| Compound | Space group | Case | experiment | Functional | Remark | Result |
|---|---|---|---|---|---|---|
| CdPb3S4 | I4/mmm | - | - | r²SCAN | - | average volume per atom 25.2 Å^3/atom |
| CsCl-type YP | - | - | YP (NaCl type, Fm-3m): formation enthalpy = -73.7 kcal/mol | rMS-RPBEl | - | heat of formation -1.11 eV per atom |
| As8O8Te3S | P4/mmm | - | - | PBEsol | - | density of electronic states g(E) within roughly 0.4 eV on either side of the Fermi level 0.119 states/eV per atom |
| ZnFe2Co | P4mm | - | - | PBEsol+SOC | - | net spin moment 1.49 Bohr magnetons per atom |
| LuCuO3 | Pbcm | - | - | PBEsol | - | heat of formation -2.11 eV per atom |
| Ti3Ta2Si4 | P2_1/c | - | - | r²SCAN | - | mass per unit volume 7.624 g/cc; ⟨dNN⟩ 2.488 Å; cell parameter a 6.651 Å; b lattice parameter 6.631 Å; lattice constant c 6.464 Å; conventional unit-cell parameter β 109.3 ° |
| WKCs2BrCl5 | I4mm | - | - | SevenNet-l3i5 (machine-learned potential) | - | heat of formation -1.50 eV per atom |
| Ga5AlN2Sb4 | C2 | - | - | PBEsol | - | density of electronic states g(E) within roughly 0.4 eV on either side of the Fermi level 0.178 states/eV per atom |
| FeRh5 | P4/mmm | at 10 GPa | - | PBEsol | not the ground state | cell parameter a 2.634 Å; lattice constant c 10.97 Å; mass per unit volume 12.45 g/cc; ⟨dNN⟩ 2.583 Å; min. Fe–1NN distance 2.532 Å; longest Fe bond length in the first coordination shell 2.634 Å |
| GaCu2YCa | Imm2 | - | - | r2SCAN-L | - | density of electronic states g(E) within roughly 0.2 eV on either side of the Fermi level 0.476 states/eV per atom |
| Ag2CdMgCs2S4 | C222 | - | - | PBEsol | - | median ħω of optical transitions 5.577 eV |
| C6H6In2F2O4 | P-1 | at 2 GPa | - | HSE06+D3 | doubtful | reciprocal of the direction-averaged inverse hole effective mass 1.188 mₑ |